{"formula": "HfCu2I6", "sg": "P2_1/c, monoclinic", "xc": "r2SCAN+D4", "ρ_calc [g/cc]": 5.48}